Simulation summary

r²SCAN+U gives CoK2P4O12 [Cc] a volume per atom of 13.7 A^3/atom.

DFT-r2SCAN gives AlAg4Mg3 [I4/mmm] a volume per atom of 17.4 A^3/atom.

r²SCAN+rVV10 predicts that Y2TeSe [P63/mmc] has a volume per atom of 26.1 A^3/atom.

DFT-r2SCAN predicts that Zr5Sn3Se [P63/mcm] has a volume per atom of 21.6 A^3/atom.